Ba4SrSn5O15 (P4/mmm); r2SCAN with spin–orbit coupling; undoped electrical conductivity over relaxation time along the c axis at 900 K 0.00043 ×10¹⁸ per Ω m s
Sc2CoIn (P4/mmm); r2SCAN with spin–orbit coupling; orbital magnetic moment of scandium with spins along c -0.008 μ_B; orbital magnetic moment of indium with spins along c -0.003 μ_B; orbital contribution to the In magnetic moment with spins oriented along the a axis -0.002 μ_B
MgHf2O5 (Cmcm), Nb on Hf's site; r2SCAN with HSE06 band edges; charge-state transition level (2-/3-) referenced to the VBM 6.45 eV; charge-state transition level (2-/3-) under the CBM 0.00 eV
MoNiPt6 (P4/mmm); r2SCAN meta-GGA; principal component of the electric field gradient at the molybdenum site 0.96 ×10²¹ V/m²; Mo quadrupolar coupling constant CQ (absolute value) 0.508 MHz; highest Mo NQR frequency 0.152 MHz
La5In3Br (No. 193); r2SCAN meta-GGA; Br quadrupolar coupling constant CQ (absolute value) 26.3 MHz; highest Br NQR frequency 13.2 MHz
ScFeRu (No. 74); r2SCAN with spin–orbit coupling; magnetic anisotropy constant K 1.22 MJ/m³; MAE 0.36 meV per magnetic atom; anisotropy field 4.9 T; magnetic hardness parameter κ 1.97; BH_max limit 79 kJ/m³
Sr2InF7 (P21/c), holes; HSE06 with spin–orbit coupling (remark: The holes are so heavy that they may hop rather than move in bands, which the calculation assumes); maximum S²σ/τ at 300 K 2.1 ×10¹⁰ W/(m K² s); maximum S²σ/τ at 600 K 2.0 ×10¹⁰ W/(m K² s)
NiAu4 (No. 12); r2SCAN meta-GGA; formation energy 0.06 eV per atom